DFT results

Within MACE-MPA-0 (machine-learned potential), a (100)-oriented ordered InAs₀.₅Sb₀.₅ surface (Pmn2₁) (t_film = 9.1 Å) is found to have a specific surface energy of 0.4 J/m2.